Calculated properties

bare Ru(0001), C atom (bonded to 3 H and Si; C-Si 1.86 Å; one of 2 alike) of intact adsorbed SiHMe3, coverage 0.99 per nm² / r2SCAN on r2SCAN+rVV10 geometries (remark: at best metastable, as a reacted form is lower) / ground-state partial charge on C from Bader analysis: -0.74 e / Bader charge of C with the core hole (hole charge included): -1.41 e / adsorbate Bader electron gain in the core-hole state (overstates charge transfer): 0.29 / max–min spread in initial-state C 1s chemical shifts among like atoms: 0.09 eV
first transition state in the aqueous cleavage of the Zn-O bond of Zn(OH)(H2O)2-OSn(OH)3 (a cluster model of an oxide of In, Ga, Zn or Sn, such as IGZO or ITO) by HF with H3O⁺, 3 further explicit waters, etchant at 1 mol/L, its parts already together, a path on which the metal first binds the new group; at this point: Zn-F forms / B3LYP-D4/C-PCM / Zn(central)–O(leaving) bond length: 1.978 Å / modulus of the imaginary frequency ωi: 81 cm^-1 / Zn-F distance (forming bond): 2.707 Å / ∠(incoming group···central atom–leaving group): 67 degrees
diamond cubic Si [Fd-3m], Au–F defect pair (Au_{Si}–F_{i}), charge +2, Cs but nearly C3v symmetry, local vibrational mode: the only one, mainly a stretch of Si-F / r2SCAN / KE(defect F)/KE(mode): 0.61 / squared amplitude of the normalized mass-weighted eigenvector on a Si atom 1.63 Å from the defect F: 0.39 / vibration angle of the defect's F atom from a ⟨111⟩ direction: 1 degrees
tetragonal P42/nmc HfO2 with C substituting 6.25% of the cations, zero pressure, one Hf30C2O64 SQS / HSE06 (remark: the same calculation in r2SCAN+rVV10 missed its lab check; the tetragonal cell is distorted, and is tetragonal only on average; the cell is held, and may deform if free) / orientationally averaged static dielectric constant, clamped cell: 29.3 / smallest eigenvalue of the static εr tensor at zero strain change: 21.4 / intermediate principal low-frequency dielectric constant at constant strain, ionic plus electronic: 31.6 / highest principal static relative permittivity at constant strain: 34.9
B4 ZnO, Si–vacancy defect pair (SiZn–VZn), charge +1, spin 1/2, about C1 symmetry, nucleus: Zn with 4 O at 1.94 to 2.00 Å, 2.0 Å from the atom with the most spin, the higher in isotropic coupling's size of 2 such / r2SCAN on HSE06 geometries / quadrupole coupling constant of ⁶⁷Zn: 13.5 MHz / Voronoi spin population of the atom: 0.012 electrons
wurtzite Al0.67Sc0.33N with Hf on 2.08% of the cation sites and C on 2.08% of the anion sites, stress-free, one quasi-random Al31Sc16HfCN47 cell / PBEsol (remark: not checked against measurements) / lattice parameter a: 3.292 Å / unit-cell dimension along the c axis: 4.940 Å
amorphous InZnO_x (In/Zn = 1/3), Zn atom (bonded to 4 O; 3.57 Å from the defect) at an O vacancy holding one H (charge -1; as H on metal; the missing O was bonded to 1 In and 3 Zn; nearest metals Zn at 2.0 Å, Zn at 2.1 Å, Zn at 2.4 Å, In at 2.5 Å and Zn at 3.1 Å) / LAK on r2SCAN geometries (remark: such values missed their lab check; a learned potential made the glass; it may ionize in a larger cell; metals trap two of the electrons, and in HSE06 such forms are almost never as stable as charge +1; includes a lasting rearrangement of the glass) / nuclear quadrupole coupling constant C_Q of ⁶⁷Zn: 42.6 MHz
clean p(2×2)-reconstructed Si0.5Ge0.5(100) surface with asymmetric dimers, reaction BCl3 → BCl2* + Cl*, 1.22 nm² surface unit cell / rev-vdW-DF2//r2SCAN+rVV10 (remark: not checked against measurements; one random arrangement of the alloy) / reaction energy to the adsorbed products, relative to the separated reactants: -1.63 eV